{"compound": "rhombohedral ScAl(BO3)2", "space_group": "R-3, No. 148", "method": "DFT-r2SCAN", "density ρ [g/cm^3]": 3.53, "E_compound − E_competing phases [meV/atom]": -2, "cohesive energy of the solid [eV per atom]": 6.80}
{"compound": "cubic Li2PbBi", "space_group": "Fm-3m, No. 225", "system": "compare: mixture", "method": "DFT (LDA)", "volume in the local-density approximation [Å^3/atom]": 21.47, "E_f (LDA) [eV per atom]": -0.391}
{"compound": "Ca2Br3F", "space_group": "Pnma", "method": "vdW-DF3-opt2", "elastic shear modulus [GPa]": 10.1, "Young's modulus E [GPa]": 25.7}
{"compound": "Pb2P2S6", "space_group": "P21/c", "method": "r2SCAN+rVV10", "remark": "without LO-TO splitting", "highest Γ-point phonon frequency [1/cm]": 590}